Computed values

tetragonal Fe-Co-Ni compound FeCoNi$_{3}$ (space group #107), (110)-oriented surface, t$_{film}$ = 6.9 Å; HISS; computed band gap: 0.0 eV
monoclinic Ge$_{3}$Se$_{4}$ (space group #12); PBEsol+D3; density of states within about 0.2 eV of the Fermi level: 0.344 states/eV per atom
scandium palladium silicide ScPdSi, slab cut parallel to the (11$\bar{2}$0) plane, thickness ≈ 11 Å, indices referred to the ordered cell, Au substituted for the outermost Pd; HSE06 hybrid DFT; work function: 4.5 eV
Cu7Al (space group Fm-3m), neutral H interstitial, 32-atom cell, Al-rich; HSE06 hybrid DFT (remark: doubtful: it includes the strain energy of another functional's geometry); formation energy: 0.4 eV
monoclinic ordered Sc$_{0.875}$Al$_{0.125}$N (space group #10), neutral scandium-site vacancy (V$_{Sc}$) (site 1 of 5), 32-atom supercell; r2SCAN+rVV10 (remark: doubtful: the moment doesn't fit the electron count, so bands are partly filled on this k-mesh); net spin moment of the cell: 1.339 μB; largest spin moment on one atom: 0.289 μB
triclinic Hg$_{2}$ZnCd$_{3}$S$_{2}$Se$_{4}$ (space group #1); r2SCAN meta-GGA; volume: 27 Å³ per atom
tetragonal hafnium iron palladium antimonide Hf$_{2}$FePdSb$_{2}$ (space group #122); DFT (PBEsol); elastic constant C44: 71.79 GPa; highest zone-centre vibration of the computed cell: 262.2 cm⁻¹; Poisson's ratio (Hill average): 0.292; longitudinal speed of sound in a polycrystal: 4.704 km/s; transverse speed of sound in a polycrystal: 2.550 km/s; elastic Debye temperature: 315.5 K
tetragonal cerium dicarbide, (110)-oriented surface, t$_{film}$ = 7.9 Å; MS1; work function: 2.5 eV [measured: CeC2 (I4/mmm): work function = 2.49 eV]
triclinic Ga$_{7}$NP$_{2}$As$_{4}$ (space group #1), neutral gallium-site vacancy (V$_{Ga}$) (site 3 of 7), 28-atom supercell; r2SCAN meta-GGA; largest shift of a host atom: 0.630 Å
tetragonal calcium lead telluride Ca$_{4}$PbTe$_{5}$ (space group #139), (100)-oriented surface, t$_{film}$ = 4.5 Å; r2SCAN meta-GGA; ionization potential: 5.1 eV
rhombohedral Ru-Pt compound Ru$_{2}$Pt$_{3}$ (space group #166), (10$\bar{1}$1)-oriented surface, t$_{film}$ = 4.7 Å; DFT (PBEsol); density of states within about 0.2 eV of the Fermi level: 1.518 states/eV per atom
monoclinic niobium selenide Nb$_{2}$Se$_{9}$ (space group #15), neutral selenium-site vacancy (V$_{Se}$) (site 2 of 5), selenium-rich, 44 atoms/cell; r2SCAN+D3(BJ); formation energy: 1.0 eV
monoclinic hafnium zirconium tin sulfide Hf$_{2}$ZrSn$_{2}$S$_{10}$ (space group #8), 2D sheet, 2 monolayers; rVV10; ionization potential: 6.7 eV
orthorhombic Ti-Co compound TiCo$_{2}$ (space group #62); DFT (PBEsol); formation energy: -0.3 eV per atom
HfCoSi (space group Pnma), Au substituting for Co, 1 in 8; vdW-DF-cx; density of states within about 0.4 eV of the Fermi level: 0.665 states/eV per atom
Heusler PrAu2In, (110) slab, 5.0 Å film; DFT (PBEsol); mean distance to the nearest neighbour: 2.925 Å; distance between the film's outermost nuclei: 2.565 Å; shortest distance between two atoms: 2.921 Å